Calculated properties

Compound & Symmetry & Method & Result & experiment \\
\hline
H3BO3 & P-1 & the Bethe-Salpeter equation for an X-ray absorption spectrum (on r2SCAN's bands) & X-ray absorption cross section at the first maximum of the boron K edge from the Bethe–Salpeter equation 10.41 Mb & - \\
Th$_{4}$Si$_{3}$Te$_{2}$ & No. 164 & r²SCAN & enthalpy of formation -1.05 eV atom⁻¹ & - \\
CuGa$_{3}$O$_{5}$ & No. 187 & r²SCAN & computed band gap 0.92 eV & - \\
B2 MgAg & Pm-3m & r²SCAN & width of the energy window where the principal components of Re ε differ in sign 0.00 eV; CIELAB chroma C*$_{ab}$ 9; CIELAB L* 89; a* -6; b* value -6; minimum ħω_p over polarizations 8.62 eV & - \\
K$_{2}$Si$_{4}$O$_{9}$ wadeite & - & r²SCAN & mass density 3.07 g/cm³; decomposition energy ΔE$_{d}$ (compound minus competing phases) -6 meV atom⁻¹; cohesive energy 5.93 eV atom⁻¹ & K2Si4O9 (phase not stated): density 2.335 g/cm³ \\
Ca$_{2}$AcHF$_{6}$ & No. 44 & GGA-PBEsol & net spin moment 0.00 μ_B/atom & - \\
Cs$_{2}$InAlF$_{6}$ & No. 225 & HSE06 & computed E$_{g}$ (direct) 5.69 eV & - \\
LaSn$_{2}$ & No. 65 & r²SCAN & mean atomic volume 29.7 Å³/atom & - \\